Simulation summary

r²SCAN+U shifted to the HSE06 gap predicts that monoclinic AgCrP2O7 in P2_1/c has an energy at which direct absorption first reaches 1 per micrometre of 4.88 eV, a computed optical absorption onset relative to Eg of 0.17 eV, an energy at which direct absorption first reaches 10 per micrometre of 5.83 eV, a coefficient of direct absorption for 589 nm light of 0.00 per μm and an ideal solar cell efficiency for a 0.5 μm thick absorber with direct absorption only of 0.0 %.